a vacuum-separated ZrO2 (011) slab containing 16 cation planes and constructed from the non-centrosymmetric orthorhombic structure (space group Pca2_1) (polar c axis, bare surfaces, positive and negative faces defined by the polarization before relaxation) was studied in one-shot HSE06 on r²SCAN+rVV10 orbitals and geometries (remark: not checked against measurements), where its E_rel of the parent crystal (reference: bulk monoclinic P21/c) equals 62.4 meV per cation. Within r²SCAN on r²SCAN+rVV10 geometries, a free-standing slab model of the (101) surface of polar orthorhombic Pmn2_1 HfO2 containing 2 cation layers (indexed with a = 3.4 Å, b = 5.1 Å, c = 3.8 Å, no adsorbates, positive and negative faces defined by the polarization of the unrelaxed slab) (remark: not checked against measurements) is found to have an E_rel of the parent crystal (reference: bulk monoclinic P21/c) of 125.0 meV per cation.